- (0001)-oriented β-Si₃N₄ with 6.0 NH₂ and 6.0 NH surface species per nm², band of the symmetric Si-N stretch of NH bonded to two Si (mixed with the symmetric Si-C stretch of CH3 bonded to Si; rock of CH3 bonded to Si; one mode per cell) at the reacting site after the step N-H* + SiMe2(NMe2)2 → N-SiMe2(NMe2)* + HNMe2, lateral cell size 1.5 nm²: rev-vdW-DF2 (remark: the product may have lower forms) average length of the stretching bonds 1.731 angstrom
- protonolysis reaction MoCl₃I(g) + HI(g) → MoCl₂I₂(g) + HCl(g): PBE0-D3(BJ)//ωB97X-D3(BJ) (remark: the same calculation in ωB97M-V missed its lab check on activation energies; part of the path wasn't followed, so the barrier may be higher) enthalpy of activation at 298 K (triplet pathway, from separated reactants) 31.9 kJ mol⁻¹
- reaction CoH(tmeda)Cl* → Co(tmeda)Cl* + H* on Co(0001), tmeda: tetramethylethylenediamine: r²SCAN+rVV10//rev-vdW-DF2 (remark: this method puts whole depositions too far uphill; a pose with a barely broken bond is lower) ΔrE for separately adsorbed species 0.11 eV
- Mo(110) (clean), band of the symmetric Mo-C stretch of CH2 bonded to C and three Mo (mixed with the skeletal bend at CH2 bonded to C and three Mo; skeletal bend at Mo bonded to C and 10 Mo; one mode per cell) at the reacting site before the step Et* → CH2=CH2* + H* (earlier: Et is adsorbed alone), lateral cell size 1.1 nm²: PBEsol (remark: not checked against measurements) infrared intensity I⊥ (per cell, field perpendicular to the surface plane) 0.0 km/mol
- the aqueous cleavage of the Ti-O bond of Ti(OH)2F-OTi(OH)3 (a cluster model of TiO2) by acid hydrolysis with H3O⁺, 3 further explicit waters, etchant at 1 mol/L, hydrolysis: PBE0-D3(BJ)/SMD//B3LYP-D4 (remark: this method missed its lab check; the metal has fewer neighbors than in many solids, so may react far more easily than its film; the metal may hold too few waters; ωB97M-V's barriers on metals are below measured ones; forms with a further bridge, which can be much lower, were left out) Δ‡G at 25 °C (greatest increase from the reactants or any preceding local minimum) 46.0 kJ mol⁻¹, log10 k (Eyring, per bond, k in s⁻¹, 25 °C, 1 M etchant) 4.7
- amorphous Ga-Zn oxide (Ga:Zn = 1:1), O atom (bonded to 2 Ga and 2 Zn; 3.74 Å from the defect) at interstitial H (charge -1; as a hydroxyl; nearest metals Ga at 2.5 Å, Zn at 2.6 Å, Zn at 2.8 Å, Zn at 2.8 Å and Ga at 3.1 Å): r²SCAN (remark: not checked against measurements; a learned potential made the glass; metals trap two of the electrons; includes a lasting rearrangement of the glass; without the cell's charged background, about 0.2 eV higher per unit of positive charge; with the core hole its sign may differ) O 1s binding energy shift in the initial-state approximation, relative to the O mean in the pristine film 0.96 eV, initial-state O 1s core-level binding energy shift relative to the same atom in the defect-free structure -0.17 eV
- 2H-WS₂, complex formed by a Mo-for-W substitution and a H interstitial (Mo_{W}–Hᵢ), 2H polytype, at the measured lattice, charge +1, Cs symmetry, local vibrational mode: the 4th highest of 5, mostly of atoms other than the defect's H, in a phonon gap: r²SCAN fraction of the mode's kinetic energy on a nearby Mo atom 0.21, fraction of the mode's kinetic energy on a W atom 1.85 Å from the defect's H atom (largest fraction among 3 such atoms) 0.17, 2nd largest fractional contribution to the mode kinetic energy among the 3 W neighbours 1.85 Å away from the H of the defect 0.13, 3rd highest kinetic energy distribution (KED) fraction among the 3 tungsten atoms 1.85 Å from the defect's hydrogen 0.11, fraction of the mode's kinetic energy on a nearby W atom 0.04
- unmodified nickel (111), ordered monolayer of the carboxylic acid C12H25NO2 (R-COOH → RCOO* + ½ H2, R = 11-aminoundecyl), molecular coverage 4.81 nm⁻², 1 per periodic cell: r²SCAN+rVV10 on rev-vdW-DF2 geometries (remark: this kind of calculation missed its lab check; such changes were mostly too negative) work function difference (coated minus uncoated) -2.30 eV
- a-InGaZnO₄ model prepared by cooling at 270 K/ps, Zn atom (bonded to 5 O; to 4 O without the defect; 3.53 Å from the defect) at an O vacancy (charge +2; the missing O was bonded to 1 In, 1 Ga and 1 Zn; nearest metals Zn at 1.9 Å, In at 2.2 Å, Zn at 2.5 Å, Ga at 3.1 Å and Zn at 3.4 Å): r²SCAN (remark: not checked against measurements; a learned potential made the glass; includes a lasting rearrangement of the glass; without the cell's charged background, about 0.2 eV higher per unit of positive charge; with the core hole its sign may differ) Zn 1s binding energy shift in the initial-state approximation, relative to the Zn mean in the pristine film -0.21 eV, initial-state Zn 1s core-level binding energy shift relative to the same atom in the defect-free structure -0.53 eV
- diamond cubic Si, complex formed by a substitutional C atom and a substitutional C atom (C_{Si}–C_{Si}), total spin moment of 1 μB in the -1 charge state and 0 μB in the -2 charge state: HISS (remark: the pair isn't bound at some charges) generalised configuration coordinate offset ΔQ between the -1 and -2 charge states 0.96 amu^½ Å, maximum atomic displacement between charge states -1 and -2 0.11 angstrom
- germanium dangling bond back-bonded to three germanium atoms near the interface of HfO₂ with Ge(001), 0.7 Å into the Ge from interface 2, the lower (001) face of Ge against HfO2, total charge +1, reaction: Ge-H → bare Ge + H in a nearby bond: r²SCAN + transition-state theory with a kT/h prefactor (remark: one path at one site in one model; an end point may not be fully relaxed; a carrier stays in the bands, so the reacting atoms have another charge; not checked against measurements) log10 of the zero-point-energy-corrected forward reaction frequency in Hz (s⁻¹) at 125 °C -7.2, log10 of the zero-point-energy-corrected forward reaction frequency in Hz (s⁻¹) at 400 °C 1.3
- silicon at the coherent interface between Ir(111) and Ru(0001), solute coverage 1 atom per 0.77 nm², 1:1 coincidence cell, 0° rotation, Ru strained 0.5% and 0.5%: r²SCAN (remark: not checked against measurements; an idealized interface, with no sites tried inside the Ru) solute binding energy at the most stable site relative to a substitutional site in bulk Ir, negative if bound 0.02 eV
- β-Ga2O3 (space group C2/m), S on O's site next to a vacancy of Ga, charge 0, spin 1/2, on the Ga site with 4 O at a mean 1.84 Å and the O site with 3 Ga at a mean 1.87 Å, about C1 symmetry, nucleus: Ga with 6 O at 1.93 to 2.05 Å, 3.08 Å from the atom with the most spin: HSE06 (remark: a lower, rearranged state exists; the isotropic part lacks core polarization) ⁶⁹Ga isotropic hyperfine coupling 37.1 MHz, dipolar hyperfine coupling T(⁶⁹Ga) (A∥ = A_iso + 2T) 2.26 MHz
- cleavage of the Ge–O bond by HF in water for the Ge(OH)₃-OSiH₃ cluster model of oxidized SiGe, without additional explicit water molecules, etchant 1 mol L⁻¹, associative route: ωB97M-V/C-PCM//B3LYP-D4 (remark: this method missed its lab check) product-complex free energy at 25 °C, referenced to the free reactants 7.1 kJ mol⁻¹
- TiN(111), with a full layer of O in the places of the next N, and H on one O in three, O atom (in a molecule with no bond to the surface; bonded to H and C; accepting an H bond from O, donating an H bond to O) of intact adsorbed MeOH, coverage 1.08 per nm²: RPBE ΔSCF on r²SCAN+rVV10 geometries (remark: not checked against measurements; an idealized termination; the hole is probably overscreened in this small cell) core-level O 1s binding-energy shift (relative to O bonded to H and C in gaseous MeOH, after adding the adsorbate-free surface's work function) -2.20 eV
- CH₃C adlayer on the Al/Ru-terminated RuAl(110) surface, simulation cell of 1.01 nm² in the surface plane: optB88-vdW//rev-vdW-DF2 (remark: not checked against measurements; a forced packing, past saturation; lies above a mixture of thinner and denser layers in rev-vdW-DF2) ΔEf per adsorbate at 10.9 nm^-2 vs. CH₄(g) and H₂(g), mean 2.20 eV